Simulation summary

La2Ir3PdAs4 (space group P-4m2) by r2SCAN → abs. cross section per particle volume (small sphere in water, 400–700 nm) 16 μm²/μm³, abs. cross section per particle volume (small sphere in water, 700–1350 nm) 7.9 μm²/μm³
Cu₄Pd₇Sn (space group P3̄m1) by r2SCAN → abs. cross section per particle volume (small sphere in water, 400–700 nm) 22 μm²/μm³, abs. cross section per particle volume (small sphere in water, 700–1350 nm) 4.7 μm²/μm³